Calculated properties

At the PBEsol level, Co at the coincidence interface of Ir(111) with O-terminated α-quartz SiO2(0001) (one solute atom per 0.83 nm², matched at 13:4 surface cells, rotated by 13.9°, SiO2 strained by -0.4% and -0.4%) (remark: not checked against measurements; an idealized interface, with no sites tried inside the SiO2; the partner has distorted) shows a segregation energy at the most stable site, relative to a substitutional site in bulk Ir (negative = favorable segregation) of -0.13 eV. At the r²SCAN level, Mo at the Σ3 (112)[1-10] symmetric tilt grain boundary in fcc Ir (substituting for Ir 0.5 Å from the boundary plane, one solute atom per 0.72 nm²) (remark: this method missed its lab check) shows a dopant or impurity segregation energy, bulk Ir substitutional site as zero (negative if trapped) of 0.35 eV. According to PBEsol, P segregated to the coincidence interface between Ir(111) and TiN(001) (area per solute 1.02 nm², supercell with 16:11 surface cells, rotation angle 4.3°, in-plane strains in TiN of 3.6% and 0.3%) (remark: not checked against measurements; an idealized interface, with no sites tried inside the TiN) has a segregation energy at the most stable site, relative to a substitutional site in bulk Ir (negative = favorable segregation) of -1.38 eV. At the r²SCAN level, Mg segregant at the Al-terminated Ir(111)/α-Al₂O₃(0001) coincidence interface (substituting on the most open Ir site, one solute atom per 0.77 nm², matched at 3:1 surface cells, rotated by 30°, Al₂O₃ strained by -1.1% and -1.1%) (remark: not checked against measurements; an idealized interface, with no sites tried inside the Al2O3; the cell's two interfaces act on each other across the thin layer) shows a dopant or impurity segregation energy, bulk Ir substitutional site as zero (negative if trapped) of -0.53 eV. According to r²SCAN, Mn at the coincidence interface of Ir(111) with Si-terminated 3C-SiC(111) (substituting on the most compressed Ir site, one solute atom per 0.77 nm², matched at 4:3 surface cells, rotated by 30°, SiC strained by 1.9% and 1.9%) (remark: not checked against measurements; an idealized interface, with no sites tried inside the SiC) has a dopant or impurity segregation energy, bulk Ir substitutional site as zero (negative if trapped) of -0.04 eV. At the RPBE level, Mn solute at the CSL-matched Ir(111)‖Ti(0001) interface (areal solute density 1/1.02 nm⁻², commensurate 16:13 surface cells, θ = 13.9°, ε(Ti) = 2.7%, 2.7%) (remark: not checked against measurements; an idealized interface, with no sites tried inside the Ti; the interface's composition is only metastable; a lower structure may exist) shows a segregation energy at the most stable site, relative to a substitutional site in bulk Ir (negative = favorable segregation) of -0.01 eV. At the r²SCAN level, Sn at the Ir/TaN coincidence phase boundary, (111) plane of Ir against the Ta-terminated (0001) plane of WC-type TaN (area per solute 1.02 nm², supercell with 16:13 surface cells, rotation angle 13.9°, in-plane strains in TaN of 2.7% and 2.7%) (remark: not checked against measurements; an idealized interface, with no sites tried inside the TaN) shows a segregation energy at the most stable site, relative to a substitutional site in bulk Ir (negative = favorable segregation) of -0.41 eV.